Compound  Symmetry  System  Method  Result  lab value
ordered Na$_{0.5}$Li$_{0.5}$AlTe$_2$  I$\bar{4}$, tetragonal  -  r2SCAN+rVV10  total magnetic moment per atom 0.0 μ_B/atom  -
TaNBr  Pmmn, orthorhombic  -  r2SCAN+rVV10  formation energy from the elements -1.2 eV/atom  -
RbK3Nb3SbO12  No. 8  -  PBE0  formation energy from the elements -2.3 eV/atom  -
AcGa2  P6/mmm  -  r2SCAN  total magnetic moment per atom 0.0 μ_B/atom  -
Ca$_4$Bi$_2$Te$_3$Br$_2$  R$\bar{3}$m, rhombohedral  -  HSE06 with spin-orbit coupling  bandgap calculated using HSE06 with SOC 0.33 eV; topologically nontrivial band gap calculated with HSE06 0.33 eV  -
magnesium zinc molybdenum nitride (MgZnMo$_3$N$_5$)  P3m1, trigonal  -  PBEsol, quasi-harmonic to first order  direction-averaged linear CTE at 300 K from PBEsol 6.6 10⁻⁶/K; linear thermal expansivity α averaged from 300 K to 1000 K using the PBEsol functional 8.1 10⁻⁶/K; GGA-PBEsol mean Grüneisen coefficient at 300 K 1.73; thermal pressure coefficient αK_T at 300 K (PBEsol) 5.42 MPa/K  -
Rb-Ag-Pb-Bi compound Rb$_4$Ag$_2$PbBi  Amm2, orthorhombic  -  r2SCAN+rVV10  total magnetic moment per atom 0.1 μ_B/atom  -
ilmenite-type TiSnO3  R-3  -  r2SCAN+rVV10  total magnetic moment per atom 0.0 μ_B/atom  -
cesium indium fluoride (Cs$_2$InF$_5$)  P4/mmm, tetragonal  -  HSE06  calculated lowest direct bandgap 7.10 eV  -
K2LiNbO4  Pca21  -  r2SCAN  formation energy from the elements -2.5 eV/atom  -
Bi2ZnPdO6  P21/c  -  r2SCAN  ε$_s$ 35  -
gold mercury phosphide (Au$_2$HgP$_2$)  Cmcm, orthorhombic  -  r2SCAN  formation energy from the elements -0.2 eV/atom  -
thallium silver thorium telluride (Tl$_2$Ag$_2$ThTe$_4$)  C2/m, monoclinic  -  r2SCAN+rVV10  average volume per atom 31 Å³ per atom  -
rubidium rhodium phosphide (RbRh$_2$P$_2$)  I4/mmm, tetragonal  -  r2SCAN  spectral bandwidth of optical hyperbolicity 0.34 eV; CIE 1976 a,b chroma 10; CIE L* 65; color coordinate a* 0.00; b* value -10; lowest principal plasma energy 0.96 eV  -
bismoclite (bismuth chloride oxide)  -  -  r2SCAN+rVV10  calculated E$_g$ 3.0 eV  band gap = 3.2 eV (approximate value)
radium titanium oxide (Ra$_2$TiO$_4$)  Cmcm, orthorhombic  -  HSE06  calculated E$_g$ 3.8 eV  -
CsHBr4  Cm  -  r2SCAN  average volume per atom 34 Å³ per atom  -
Ba-In-Pb compound BaIn$_2$Pb$_2$  I4/mmm, tetragonal  -  r2SCAN  planar-surface α$_s$ 40 %; LSPR quality factor −ε′/ε″ (λ = 532 nm) 0.20; spectral reflectance at 532 nm 61 %; light transmittance τ$_v$ of a layer of thickness 10 nm under daylight illumination 17 %; difference in %R between polarizations (λ = 532 nm) 6 points  -
CdCl2-type cadmium bromide  R$\bar{3}$m, rhombohedral  -  r2SCAN+D4  formation energy from the elements -1.1 eV/atom  formation enthalpy = -75.8 kcal/mol, or -1.1 eV/atom (298 K)
strontium niobium sulfide (SrNb$_2$S$_4$)  Imm2, orthorhombic  temperature: 300  Boltzmann equation in PET-MAD (on a structure that the potential relaxed and DFT didn't)  phonon mean free path at 50% cumulative lattice thermal conductivity at 300 K (BTE, machine-learning potential) 37.7 nm  -
barium hafnium tin oxide (Ba$_2$HfSnO$_6$)  Fm$\bar{3}$m, cubic  -  r2SCAN  theoretical density 7.75 g/cm³; formation energy with respect to competing phases -8 meV per atom; cohesive energy 6.15 eV/atom  -
rhombohedral boron nitride  -  gap: HSE06, wavelength: 589, thickness: 500  r2SCAN  calculated E$_P$ at the smallest direct gap 5.72 eV  -
Ba$_2$CaB$_6$O$_{12}$  R$\bar{3}$, rhombohedral  -  HSE06  electronic part of the relative permittivity (ε$_{el}$) 2.62; lowest zone-center optical phonon frequency 89 1/cm; highest phonon frequency at Γ with the non-analytical term correction 1554 1/cm  -
Be$_2$B$_3$P$_7$O$_{24}$  P2/c, monoclinic  -  r2SCAN+rVV10  ε$_s$ 5  -